| crystal | space group | functional | result |
|---|---|---|---|
| orthorhombic Ca2RhIrSn4 | Amm2 | r²SCAN | n(Sn 5p) per atom summed over filled states 2.9; centroid of the occupied Sn 5p PDOS (E_F = 0) -3.19 eV |
| orthorhombic VP3 | Imm2 | r²SCAN | 3d-projected local density of states at the Fermi level per eV per vanadium atom 0.20; 3p-projected local density of states at the Fermi level per eV per phosphorus atom 0.018 |